Calculated properties

Formula, Space group, Method, Average imaginary part of the interband relative permittivity (800–2500 nm)
tetragonal Ba1 Rh2 Sn2, #139, DFT (r2SCAN), 25
AgAuTe2, Immm, r2SCAN+rVV10, 20
tetragonal Pt5 Ru1, #123, DFT (r2SCAN), 91
monoclinic As1 Ge2 S3 Sc6, #12, DFT (r2SCAN), 9.8
orthorhombic Ge2 Ir4 Si2 Zr3, #71, DFT (r2SCAN), 21
hexagonal Ca3 Ge2 In3 Pd1, #189, DFT (r2SCAN), 24
monoclinic Ge1 P2 S3 Y6, #12, DFT (r2SCAN), 2.3
tetragonal Pu1 Sb1, #123, r2SCAN+rVV10, 25